FeYSi(100) slab (#129), 12.0 Å film | BEEF-vdW | work function Φ 3.70 eV
Y3PTe2, (10-10)-oriented film, about 11 Å thick (on the ordered crystal's own axes), with S for the outermost Te | MVS | work function Φ 3.26 eV
GaPtSi, (101)-oriented film, about 10 Å thick (on the ordered crystal's own axes), with Al for the outermost Ga | HSE06 | work function Φ 4.66 eV
FeVTa6(100) slab (#139), 6.7 Å film | PBEsol | work function Φ 4.75 eV
TaTi2Ge(110) slab (#123), 7.0 Å film | MGGAC | work function Φ 4.60 eV
AgAuMn(110) slab (#107), 11.8 Å film | r2SCAN | work function Φ 4.44 eV
BiIn(110) slab (#87), 8.5 Å film | PBEsol | work function Φ 4.16 eV
AuPt2Fe, (11-20)-oriented film, about 8 Å thick, with Cu for the outermost Au | HSE06 | work function Φ 4.63 eV
Hf2MnIn (P4/mmm), (110) surface, 8.9 Å film | PBEsol | work function Φ 4.36 eV
Au4Pd3Y(100) slab (#71), 9.9 Å film | r²SCAN+SOC | work function Φ 4.47 eV
Cu2NiCo(11-20) slab (#166), 3.7 Å film | HISS (remark: doubtful: the cells may be in different spin or electronic states, so their differences needn't come from the stated change) | work function Φ 4.16 eV
Zr4CoPt (P4/mcc), (101) surface, 4.1 Å film | r2SCAN | work function Φ 3.48 eV
RuTi2(001) slab (#63), 11.0 Å film | PBEsol | work function Φ 4.53 eV
InAg2Mg8(010) slab (#44), 21.3 Å film | r²SCAN+D3(BJ) (remark: doubtful) | work function Φ 3.79 eV
Al2Sc2La(100) slab (#127), 12.8 Å film | HSE06 | work function Φ 4.00 eV
Pt4CuAl3 (Fmmm), (100) surface, 5.9 Å film | HSE06 | work function Φ 4.78 eV
Pd4ZrCa3(110) slab (#123), 12.0 Å film | r2SCAN | work function Φ 3.21 eV
Al2Au2Sr(100) slab (#129), 8.9 Å film | PBEsol | work function Φ 3.76 eV
Y3PSe2 (P-3m1), (11-20) surface, 8.0 Å film | r²SCAN+D3(BJ) | work function Φ 2.96 eV
Pt3Mg4(0001) slab (#166), 7.1 Å film | r2SCAN | work function Φ 3.19 eV
VTa3Hf2C6(100) slab (#12), 9.4 Å film | HSE12s | work function Φ 3.52 eV
PdAuAg, (100) film, about 9 Å thick (on the ordered crystal's own axes), with Cd for the outermost Ag | HSE06 | work function Φ 4.60 eV
AlCu2Co(010) slab (#12), 4.0 Å film | r²SCAN+rVV10 | work function Φ 4.33 eV
BiMnO4(110) slab (#141), 7.7 Å film | PBEsol | work function Φ 5.60 eV
Sn2Ir2Ba(101) slab (#139), 4.2 Å film | PBEsol | work function Φ 4.19 eV
In3MgSr(100) slab (#119), 9.3 Å film | HISS | work function Φ 3.70 eV
Pt5Rh2(001) slab (#12), 12.2 Å film | vdW-DF3-opt2 | work function Φ 5.59 eV
Al3NiSc3Si2(10-10) slab (#189), 11.3 Å film | r2SCAN | work function Φ 3.42 eV
Co2Pd2Ni5, (100) film, about 10 Å thick (on the ordered crystal's own axes), with Mn for the outermost Co | r2SCAN | work function Φ 3.97 eV
Sn2Se3(0001) slab (#167), 9.7 Å film | HSE06 | work function Φ 4.77 eV
CuZn8 (I4/mmm), (110) surface, 11.4 Å film | HSE12s | work function Φ 4.30 eV
Ir2BaB2(101) slab (#139), 3.7 Å film | r2SCAN | work function Φ 4.31 eV